Ga2In2STe3 (P3m1), magnesium-for-indium substitution (MgIn) (next to 1 In and 3 S), doped with 12.5% magnesium by PBE0 (remark: doubtful) => net spin magnetisation per cell 0.500 μ_B, max. atomic spin moment ms 0.093 μ_B
TiVO4 (Cmmm), (100) facet, 6.5 Å thin film by DFT (PBE) => surface formation energy 0.15 J/m2
CuIrRb2Cs2C4 (P3m1) by DFT (PBEsol) => atomic volume 26.7 Å³ per atom
BiSbTe3 (R3m), sheet, 1 layer by DFT-LDA => hole eff. mass (directional harmonic avg.) 0.352 mₑ
calcite-type GaBO3 (R-3c), cadmium-for-boron substitution (CdB), site fraction 1/8 by DFT (PBE) => substitutional energy 8.11 eV
TiZrSi4 (Pmmn), (010) facet, 3.6 Å thin film by PET-MAD-S 1.6 (machine-learned potential) => surface formation energy 1.59 J/m2
Ti3Sr2BaO9 (P-3m1) by HSE06 hybrid DFT => theoretical E_gap 3.29 eV
Cu2CdTiS4 (I-42m), (100) surface, 13.6 Å film by DFT (PBEsol) => E_vac − E_VBM 6.24 eV
MoSi2-type ZnTi2 by r2SCAN meta-GGA => mean density of states in a window of roughly ±0.2 eV centred on EF 0.871 states/eV per atom, avg. Fermi velocity vF 3.045 10⁵ m/s
ZnTa2S4 (P-3m1), 2D form, N = 2 layers by PBE+D3(BJ) (remark: doubtful) => mean density of states in a window of roughly ±0.2 eV centred on EF 0.112 states/eV per atom
RuGe (Pm-3m) by DFT (PBE) => theoretical HOMO-LUMO energy gap ΔEHL 0.000 eV
Cu2Sc2Sr3O5S2 (I4/mmm), arsenic-for-sulfur substitution (AsS), site fraction 1/4 by SevenNet-0 (machine-learned potential) => substitutional energy 1.11 eV
Si2CGe (P3m1), As substituting for Ge (site 2 of 3), 1 in 9 by DFT (PBEsol) => mean density of states in a window of roughly ±0.4 eV centred on EF 0.213 states/eV per atom
GaIn3Te4 (I-42m), (100) facet, 8.2 Å thin film by DFT (PBE) => E_vac − E_VBM 4.67 eV
PbBrI (R3m), 2D form, N = 2 layers by rev-vdW-DF2 => theoretical lowest direct bandgap 2.547 eV
Sn2Au7Rb2Cs2 (R3m) by DFT (PBEsol) => calculated density 8.688 g/cm3, average nearest-neighbour interatomic distance 2.931 Å, lattice parameter along the a axis 6.836 Å, c 29.09 Å, average bond length from Cs to its 17 closest atoms 3.915 Å, average bond length from Rb to its 17 closest atoms 3.913 Å
Cs3P2Br9 (P-3m1) by DFT (PBEsol) => atomic volume 32.4 Å³ per atom
Al4CuPt (R-3m), neutral aluminum vacancy defect (VAl) (4-fold site), vs. pure elements, 24 atoms/cell by DFT (PBEsol) (remark: doubtful: a label or description may not fit the structure that was computed) => defect formation energy 2.19 eV
Pt2Mo-type Ni2V, (110) facet, 10.2 Å thin film by DFT (PBE) => mean density of states in a window of roughly ±0.2 eV centred on EF 0.918 states/eV per atom
Mn3CoIr2Ge6 (Cmmm) by DFT-LDA => mean density of states in a window of roughly ±0.4 eV centred on EF 0.629 states/eV per atom, electron spin polarization in an energy window around EF 1.53 %, max. atomic spin moment ms 1.737 μ_B
Pt2Si (Pnma), (010) facet, 7.3 Å thin film by DFT (PBE) (remark: doubtful) => mean density of states in a window of roughly ±0.2 eV centred on EF 0.316 states/eV per atom
BiIn (P4/nmm), tin-for-bismuth substitution (SnBi), 6.25% Sn-doped, under +0.5% (001) epitaxial strain by DFT-LDA => mean density of states in a window of roughly ±0.4 eV centred on EF 0.413 states/eV per atom
InTe (R3m), 2D form, 1-layer by DFT-LDA => me* 0.14 mₑ
B1 NaCl, (110) facet, 10.1 Å thin film by PBE+rVV10L (remark: doubtful: it includes the strain energy of another functional's geometry) => surface formation energy 0.41 J/m2 [experiment: NaCl (Fm-3m): surface energy = 0.3 J/m² (in air, splitting)]